Calculated properties

OH adsorbed on Al-terminated Ni2Al3(10-11) / optB88-vdW//rev-vdW-DF2 (remark: the same calculation in rev-vdW-DF2 missed its lab check) / formation energy (against H2O(g) and H2(g)): -1.93 eV
substitutional P on the Al site at the Σ5(210)[001] symmetric tilt grain boundary of CsCl-type NiAl, 5.45 solute atoms/nm² / r2SCAN / shortest P-Ni distance: 2.21 Å / Bader charge of the P solute: -0.39 e / expansion normal to the boundary, relative to the clean one: -0.14 Å